Mo-Co-Pt compound MoCo4Pt in F-43m, no. 216 by PET-OMat-S (machine-learned potential) -> ΔEf -0.04 eV atom⁻¹
D022 VPd3 in I4/mmm, no. 139 by r²SCAN -> calculated band-gap energy 0.00 eV
ScGaInAlN4 in P1, 2 + 2 superlattice by r²SCAN (remark: doubtful: the cells may differ in a second way, such as a distortion that only some of them made, so their differences needn't come from the stated change) -> strong optical absorption onset E_onset at 10 μm⁻¹ 3.865 eV
tetragonal BaTiO3 by mBEEF -> median optical transition energy E_med 7.052 eV
HfV2P in Cmcm by PBEsol -> ΔEf -0.85 eV atom⁻¹
magnesium zinc tin antimonide MgZnSn2Sb4 in I-4, no. 82, superlattice with a 1 + 1 repeat by GW (G0W0@r²SCAN) -> calculated band-gap energy 0.69 eV
Mn-Co-Fe compound MnCoFe2 in P4/mmm, no. 123, superlattice with a 2 + 2 repeat by PBEsol -> cell volume per atom 10.8 Å3/atom
TaRu in P4/nmm by revTPSS -> electronic density of states near the Fermi level (within about 0.4 eV) 0.860 states/eV per atom
tantalum molybdenum vanadium carbide TaMoV2C2 in Pm, no. 6 by PET-OMat-S (machine-learned potential) -> incompressibility 249 GPa
Mn-Co-Ni compound Mn2CoNi in Cmmm, no. 65 by PBEsol -> cell volume per atom 10.3 Å3/atom
HfZrTeSe in Pm, no. 6, superlattice with a 1 + 1 repeat by r²SCAN -> mean separation ⟨d⟩ between zirconium and its 8 closest neighbors 2.962 Å, mean separation ⟨d⟩ between hafnium and its 8 closest neighbors 2.936 Å
titanium aluminum indium nitride Ti2AlInN in P2/m, no. 10, superlattice with a 1 + 1 repeat by mBEEF -> electronic density of states near the Fermi level (within about 0.4 eV) 0.481 states/eV per atom